Crystal  Symmetry  System  Functional  Remark  Result
Au2Sn3(10-10) slab  R-3c, #167  thickness t = 8.4 Å  HISS  doubtful  electronic DOS in a window of about ±0.2 eV centered on the Fermi energy 0.302 states/eV per atom
Sc2Au2Zn3  -  (100)-oriented film, ca. 9 Å thick, in the ordered crystal's own setting  optPBE-vdW  -  electronic DOS in a window of about ±0.2 eV centered on the Fermi energy 0.791 states/eV per atom
Ti7Rh(100) slab  Immm, #71  thickness t = 7.7 Å  r²SCAN  -  electronic DOS in a window of about ±0.2 eV centered on the Fermi energy 1.286 states/eV per atom
Ni3Ge2  R-3m  (10-11) surface, 8.3 Å film  SG4  -  electronic DOS in a window of about ±0.2 eV centered on the Fermi energy 0.656 states/eV per atom
YbAu2Si2  I4/mmm  -  SG4  doubtful  electronic DOS in a window of about ±0.2 eV centered on the Fermi energy 0.258 states/eV per atom
Hf3TaSe8  P2/m, #10  atomically thin sheet, number of layers: 1  r²SCAN+SOC  -  electronic DOS in a window of about ±0.2 eV centered on the Fermi energy 0.297 states/eV per atom
InGaNAs  Cm  -  r²SCAN+rVV10  -  electronic DOS in a window of about ±0.2 eV centered on the Fermi energy 0.106 states/eV per atom
LaZn3Si  I4mm, #107  -  BEEF-vdW  -  electronic DOS in a window of about ±0.2 eV centered on the Fermi energy 0.286 states/eV per atom
RhCoPt2  R-3m  -  HSE  doubtful: the cells may be in different spin or electronic states, so their differences needn't come from the stated change  electronic DOS in a window of about ±0.2 eV centered on the Fermi energy 0.582 states/eV per atom; spin polarisation near the Fermi level -12.11 %
Cr2Rh5  -  (001)-oriented film, ~10 Å thick ({11-23} of the parent hexagonal lattice)  N12  -  electronic DOS in a window of about ±0.2 eV centered on the Fermi energy 1.331 states/eV per atom; spin polarisation near the Fermi level 9.46 %; maximum local spin moment 2.157 μ_B
1T-PdSe2(11-20) slab  P-3m1, #164  thickness t = 9.4 Å  GGA-PBEsol  -  electronic DOS in a window of about ±0.2 eV centered on the Fermi energy 0.298 states/eV per atom
ScAgZnAl  F-43m  -  DFT-LDA  -  electronic DOS in a window of about ±0.2 eV centered on the Fermi energy 0.306 states/eV per atom; mean Fermi speed 7.880 10⁵ m/s